Simulation summary

| Compound | Space group | Method | Remark | Enthalpy of mixing ΔH_mix from the P4/mmm end members Ba2TiSnO6 and Sr2TiSnO6 [meV per atom] |
|---|---|---|---|---|
| BaSrTiSnO6 | #47 | rigid-ion Morse (force field) | doubtful: the cell and its end members may not have kept one structure | 1.850 |